Q: What does a photodiode's simulation (drift-diffusion from r²SCAN and HSE06, with an input set by hand) give for Mg2Te3O8 [C2/c] (wavelength: 248, thickness: 2000, diameter: 80, bias: 5, gap: HSE06, bands: semilocal, shift: 0.3) (remark: with an input set by hand)?
A: The quantum efficiency under 248 nm illumination is 0.00 % and the bandwidth × quantum efficiency is 0.00 GHz.